Simulation summary

According to DFT-PBEsol, the (10-10) Sc2GaN3 surface in P-3m1, no. 164 (thickness t = 10.8 Å) has a VBM depth below vacuum of 4.35 eV.
According to DFT-PBEsol, the (10-10) AlInO3 surface in P63/mmc, no. 194 (thickness t = 8.5 Å) has a VBM depth below vacuum of 5.78 eV.
According to rev-vdW-DF2, an atomically thin sheet of PtSSe in C2/m, no. 12 (2 ML) has a VBM depth below vacuum of 5.47 eV.
According to DFT (LDA), the (1 1 0) fluorite strontium fluoride surface (thickness t = 12.0 Å) has a VBM depth below vacuum of 6.82 eV. Experiment gives SrF2 (Fm-3m) an ionisation energy of 10.96 eV (printed as work function, counted from valence band top).
According to DFT-PBE, the (11-20) Cs2PtC2 surface in P-3m1, no. 164 (thickness t = 5.8 Å) has a VBM depth below vacuum of 1.19 eV.
At the DFT-PBE level, the (10-10) surface of ScInGa2O6 in P-3m1 (11.5 Å film) shows a VBM depth below vacuum of 6.47 eV.
At the DFT (LDA) level, an atomically thin sheet of brucite H2MgO2 (2 ML) shows a VBM depth below vacuum of 4.67 eV.
According to DFT-PBEsol, the (10-10) ordered Mg0.5Zn0.5O surface in R-3m, no. 166 (thickness t = 3.5 Å) has a VBM depth below vacuum of 5.47 eV.
According to HSE06@PBE, an atomically thin sheet of BiSbSe2Te in R3m, no. 160 (1-layer slab) has a VBM depth below vacuum of 5.81 eV.
At the HSE06@PBE level, the (100) surface of Pb2SSe in P4/nmm (8.6 Å film) shows a VBM depth below vacuum of 4.94 eV.
At the HSE06@PBE level, an atomically thin sheet of CdCl2 (cadmium chloride) in R-3m, no. 166 (2 ML) shows a VBM depth below vacuum of 8.95 eV.
At the PBE0@PBE level, the (1 1 0) SnHfO4 surface in I41md, no. 109 (thickness t = 9.7 Å) shows a VBM depth below vacuum of 9.46 eV.